When NbAu$_3$ (P4/mmm, no. 123) is calculated with DFT (r2SCAN), the unscreened plasma energy of free electrons is 6.29 eV, the least unscreened plasma energy over polarisations is 4.51 eV, the lowest plasmon is 11.54 eV, the plasmonic quality −ε1/ε2 at 633 nm is 0.44, the sunlight absorbed by an opaque piece is 34 % and the daylight through a 10 nm film is 29 %.

When CaIr5Zn7 (Imm2) is calculated with DFT (r2SCAN), the unscreened plasma energy of free electrons is 2.77 eV, the least unscreened plasma energy over polarisations is 1.95 eV, the lowest plasmon is 13.87 eV, the plasmonic quality −ε1/ε2 at 633 nm is 0.14, the sunlight absorbed by an opaque piece is 40 % and the daylight through a 10 nm film is 24 %.

We ran DFT (r2SCAN) on Pd$_{15}$Zn$_4$Sb (P4/mmm, no. 123) and found that its unscreened plasma energy of free electrons is 3.86 eV, its least unscreened plasma energy over polarisations is 3.41 eV, its plasmonic quality −ε1/ε2 at 633 nm is 0.33, its sunlight absorbed by an opaque piece is 33 %, its daylight through a 10 nm film is 21 % and its width of hyperbolic range is 0.00 eV.

When CaAgSb$_2$ (P4/nmm, no. 129) is calculated with r2SCAN+rVV10, the unscreened plasma energy of free electrons is 4.52 eV, the least unscreened plasma energy over polarisations is 3.56 eV, the lowest plasmon is 2.56 eV, the width of clear window above plasmon is 0.00 eV, the plasmonic quality −ε1/ε2 at 633 nm is 1.9 and the sunlight absorbed by an opaque piece is 33 %.

We ran DFT (r2SCAN) on YNi2IrB (P4/mmm) and found that its unscreened plasma energy of free electrons is 3.71 eV, its least unscreened plasma energy over polarisations is 3.57 eV, its lowest plasmon is 14.55 eV, its sunlight absorbed by an opaque piece is 48 %, its daylight through a 10 nm film is 23 % and its width of hyperbolic range is 0.00 eV.

When Ru$_2$SbTe$_3$ (Pm, no. 6) is calculated with DFT (r2SCAN), the unscreened plasma energy of free electrons is 2.03 eV, the least unscreened plasma energy over polarisations is 1.58 eV, the lowest plasmon is 19.60 eV, the sunlight absorbed by an opaque piece is 56 %, the daylight through a 10 nm film is 25 % and the width of hyperbolic range is 0.00 eV.

We ran DFT (r2SCAN) on tetragonal DyCo₂Ge₂ (I4/mmm) and found that its unscreened plasma energy of free electrons is 3.57 eV, its lowest plasmon is 17.91 eV, its sunlight absorbed by an opaque piece is 48 %, its daylight through a 10 nm film is 35 % and its mean interband ε2 from 800 to 2500 nm is 25.

When Ag$_5$GaAl$_6$ (C2/m, no. 12) is calculated with DFT (r2SCAN), the unscreened plasma energy of free electrons is 6.64 eV, the least unscreened plasma energy over polarisations is 5.66 eV, the lowest plasmon is 13.23 eV, the plasmonic quality −ε1/ε2 at 633 nm is 1.0, the sunlight absorbed by an opaque piece is 21 % and the daylight through a 10 nm film is 19 %.

When La$_2$CuAl$_2$ (C2/m, no. 12) is calculated with DFT (r2SCAN), the unscreened plasma energy of free electrons is 2.75 eV, the least unscreened plasma energy over polarisations is 2.24 eV, the lowest plasmon is 12.26 eV, the plasmonic quality −ε1/ε2 at 633 nm is 0.14, the sunlight absorbed by an opaque piece is 39 % and the daylight through a 10 nm film is 20 %.

We ran DFT (r2SCAN) on LaPdAl$_6$ (P4/mmm, no. 123) and found that its unscreened plasma energy of free electrons is 4.20 eV, its least unscreened plasma energy over polarisations is 3.53 eV, its lowest plasmon is 14.48 eV, its sunlight absorbed by an opaque piece is 40 %, its daylight through a 10 nm film is 18 % and its width of hyperbolic range is 0.00 eV.

When Sr4GaP4 (P42/nmc) is calculated with r2SCAN+rVV10, the unscreened plasma energy of free electrons is 1.73 eV, the least unscreened plasma energy over polarisations is 1.62 eV, the lowest plasmon is 13.35 eV, the sunlight absorbed by an opaque piece is 75 %, the daylight through a 10 nm film is 66 % and the width of hyperbolic range is 0.00 eV.

We ran DFT (r2SCAN) on Ti$_3$NbIn$_2$N$_2$ (P3m1, no. 156) and found that its unscreened plasma energy of free electrons is 3.32 eV, its least unscreened plasma energy over polarisations is 2.19 eV, its lowest plasmon is 14.58 eV, its sunlight absorbed by an opaque piece is 46 %, its daylight through a 10 nm film is 21 % and its width of hyperbolic range is 0.00 eV.